- cubic potassium metatantalate, (211) surface: GGA-PBEsol surface formation energy 1.02 J/m²
- BaPb2MgCd4O8 (I4/mmm), (110) surface: r²SCAN (remark: perhaps lowered by a distortion) surface formation energy 0.28 J/m²
- Fe2GeO5 (Pmc21), (210) surface: r²SCAN (remark: perhaps lowered by a distortion) surface formation energy 1.06 J/m²
- CoPd (Cmcm), (001) surface: r²SCAN surface formation energy 1.84 J/m²
- CsZr3F13 (R-3m), (02-21) surface: r2SCAN+rVV10 (remark: perhaps lowered by a distortion) surface formation energy 0.43 J/m²
- ZnGa2S4 (P-42m), (101) surface: r²SCAN surface formation energy 0.60 J/m²
- V3Co2NiSi3 (Amm2), (140) surface: r²SCAN surface formation energy 2.47 J/m²
- La2CuNiO5 (P2/c), (120) surface: r2SCAN+U surface formation energy 0.94 J/m²
- FeAg (P4/mmm), (100) surface: r²SCAN surface formation energy 1.37 J/m²
- orthorhombic CoTe2 (Pnnm), (120) surface: r2SCAN+D4 surface formation energy 0.59 J/m²
- γ-copper monochloride, (110) surface: r²SCAN surface formation energy 0.07 J/m²
- Zr3Rh2In3 (P-62m), (21-30) surface: r²SCAN surface formation energy 1.61 J/m²